Calculated properties

Within TPSS, alpha-WO3 (P4/nmm, No. 129) (strained +0.75% in shear between [001] and [100]) is found to have an energy relative to the unstrained cell of 0.148 meV/atom and a shear stress of 0.445 GPa. tetragonal ordered Cs0.5Rb0.5MgSb0.75As0.25 (I4mm, No. 107) was studied in SCAN, where its calculated band gap equals 1.40 eV.